First-principles data

Crystal; Case; Functional; Remark; Zn 1s binding energy shift without final-state effects, relative to the Zn average in the defect-free film [eV]; Initial-state Zn 1s core-level binding energy shift relative to the same atom in the defect-free structure [eV]
InGaZnO₄ in the amorphous phase; "Zn atom (bonded to 3 O and 1 H; to 4 O without the defect; 1.86 Å from the defect) at an O vacancy holding one H (charge +1; as H on metal; the missing O was bonded to 1 In, 1 Ga and 1 Zn; nearest metals Ga at 2.0 Å, Zn at 2.0 Å, In at 2.5 Å, Zn at 3.2 Å and In at 3.4 Å)"; r2SCAN meta-GGA; "not checked against measurements; a learned potential made the glass; without the cell's charged background, about 0.2 eV higher per unit of positive charge; with the core hole its sign may differ"; 0.49; 0.59